With DFT (PBE), we obtain for CsSbO2 in C2/c (remark: doubtful: it includes the strain energy of another functional's geometry) an energy of formation of -1.5 eV/atom. With r2SCAN meta-GGA, we obtain for AlGa2NAs2 in Pm an energy of formation of -0.4 eV/atom. Calculations on ordered Si0.125Ge0.875 in P3m1 with PET-OMAD-S (machine-learned potential) yield an energy of formation of 0.0 eV/atom. Calculations on NbHf3O8 in Pmm2 with SevenNet-0 (machine-learned potential) yield an energy of formation of -3.2 eV/atom. Calculations on cadmium(II) oxide (CdO) in Fm-3m with r2SCAN meta-GGA yield an energy of formation of -1.3 eV/atom. As measured, it has a formation enthalpy of -259.4 kJ/mol (298 K). Calculations on tungsten triselenide (WSe3) in P6/mmm with PBE+D3(BJ) yield an energy of formation of 0.3 eV/atom. Calculations on NbN in Fm-3m with DFT-LDA (remark: doubtful: the pseudopotential, basis or grid may have caused an error) yield an energy of formation of -1.3 eV/atom. Experimentally, NbN (ε, hexagonal, P63/mmc) has a formation enthalpy of -234 kJ/mol, or -1.21 eV/atom. Calculations on Pt2Ge3 in P-3m1 with WC (remark: doubtful: it includes the strain energy of another functional's geometry) yield an energy of formation of -0.2 eV/atom. Calculations on AlPN2 in Pmma with rev-vdW-DF2 yield an energy of formation of -0.2 eV/atom. Calculations on LaLiGeP2 in Pmmm with WC (remark: doubtful: it includes the strain energy of another functional's geometry) yield an energy of formation of -0.8 eV/atom. With DFT (PBEsol), we obtain for NiMoSi in F-43m an energy of formation of 0.0 eV/atom. Calculations on CuNi3Co4 in Pmmm with optB86b-vdW (remark: doubtful: it includes the strain energy of another functional's geometry) yield an energy of formation of 0.1 eV/atom. With DFT (PBE), we obtain for Hf2SrBaO6 in P4/mmm (remark: doubtful: it includes the strain energy of another functional's geometry) an energy of formation of -3.4 eV/atom. Calculations on PbHfZn2O6 in R3 with SevenNet-0 (machine-learned potential) yield an energy of formation of -1.8 eV/atom. Calculations on Ti3WSi4 in Pmm2 with BLYP (remark: doubtful: it includes the strain energy of another functional's geometry) yield an energy of formation of -0.1 eV/atom. Calculations on Zn6S4SeTe in P3m1 with DFT (PBEsol) yield an energy of formation of -0.7 eV/atom. Calculations on VWO4 in Cmmm with DFT (PBE) yield an energy of formation of -2.2 eV/atom. Calculations on TaPtSe4 in P2/m with r²SCAN+rVV10 (remark: doubtful: it includes the strain energy of another functional's geometry) yield an energy of formation of -0.6 eV/atom. With PET-OMAD-S (machine-learned potential), we obtain for ZrSn3S6Te2 in Cm an energy of formation of -0.6 eV/atom. With TPSS, we obtain for Na5In3O4 in C2/m (remark: doubtful: it includes the strain energy of another functional's geometry) an energy of formation of -0.9 eV/atom. With PET-MAD-S 1.6+D3(BJ) (machine-learned potential), we obtain for InSc5N6 in C2/m an energy of formation of -1.9 eV/atom. With DFT (PBEsol), we obtain for Li2NF in P-6m2 an energy of formation of -1.6 eV/atom. Calculations on GaIn6SbAs6 in R3m with DFT (PBEsol) yield an energy of formation of -0.2 eV/atom. Calculations on Hf2PbSrO6 in P4/mmm with TPSS (remark: doubtful: it includes the strain energy of another functional's geometry) yield an energy of formation of -3.0 eV/atom. Calculations on Nb4CN3 in Cmmm with r2SCAN meta-GGA yield an energy of formation of -1.1 eV/atom. With DFT (PBEsol), we obtain for Sn4Ag3Au in C2/m an energy of formation of -0.1 eV/atom. With MACE-MPA-0 (machine-learned potential), we obtain for Sn3HfO8 in P-4m2 an energy of formation of -2.2 eV/atom. With MACE-MPA-0 (machine-learned potential), we obtain for ordered EuIn0.5Al1.5 in R-3m an energy of formation of -0.4 eV/atom. With TPSS, we obtain for W2NbCN2 in Cm (Cm order with 56% unlike pairs) (remark: doubtful: it includes the strain energy of another functional's geometry) an energy of formation of -0.4 eV/atom. With DFT (PBE), we obtain for ScGaAl2O6 in R3 (remark: doubtful: it includes the strain energy of another functional's geometry) an energy of formation of -2.9 eV/atom. Calculations on Zn3HgS3Se in P3m1 with optB88-vdW (remark: doubtful: it includes the strain energy of another functional's geometry) yield an energy of formation of -0.7 eV/atom. Calculations on Sn4C3Ge in P63mc with DFT-LDA yield an energy of formation of 0.8 eV/atom.